Simulation summary

- Rb2GeTeO6 (R3), gap: HSE06, wavelength: 589, thickness: 500: PBE with spin-orbit coupling, by independent particles and with the shift to HSE06's gap, where absorption reaches 1 per μm (remark: by direct transitions alone, 0.56 eV above the indirect gap) photon energy at α = 1 × 10⁴ cm⁻¹ including spin-orbit coupling (SOC) 5.14 eV